Computed values

Q: What does rev-vdW-DF2 give for the transition state for diffusion of H into the Cu(100) surface (the most weakly bound atom of an adsorbed layer of 15.4 H atoms/nm² (9 per cell), with the others left on the surface, between its most stable site on the surface and that up to 2.15 Å deep) (remark: rough, as the saddle is mainly a motion of other atoms; the saddle leads to a state with another adatom moved)?
A: The frequency ν of the softer of the two H vibrations perpendicular to the diffusion path, host held fixed is 844 cm⁻¹ and the vibrational wavenumber of H in the frozen host (upper of two modes normal to the path) is 1048 cm⁻¹.

Task: estimate the rev-vdW-DF2 result for H adatoms on the stepped Rh(211) surface (least strongly bound atom of the H adlayer (9.9 nm⁻², 7 per cell), lowest-energy site, other adatoms remaining on the surface).
Answer: ν_min(H) (lowest of 3 modes, fixed host) 666 cm⁻¹, H local vibrational mode (LVM) frequency, middle of three, host frozen 700 cm⁻¹ and H local vibrational mode (LVM) frequency, highest of three, host frozen 1125 cm⁻¹

Q: What does rev-vdW-DF2 give for H adsorbed on Al-terminated NiAl(100) (least strongly bound atom of the H adlayer (10.6 nm⁻², 7 per cell), lowest-energy site, other adatoms remaining on the surface)?
A: The ν_min(H) (lowest of 3 modes, fixed host) is 366 cm⁻¹, the H local vibrational mode (LVM) frequency, middle of three, host frozen is 456 cm⁻¹ and the H local vibrational mode (LVM) frequency, highest of three, host frozen is 1780 cm⁻¹.

Q: What does rev-vdW-DF2 give for ferromagnetic Co(0001) with subsurface interstitial H (H adlayer at 14.7 at./nm² (7 at./cell), most weakly held atom buried at its energetically preferred site 2.15–4.3 Å down, rest of the layer still on the surface)?
A: The ν_min(H) (lowest of 3 modes, fixed host) is 921 cm⁻¹, the H local vibrational mode (LVM) frequency, middle of three, host frozen is 957 cm⁻¹ and the H local vibrational mode (LVM) frequency, highest of three, host frozen is 965 cm⁻¹.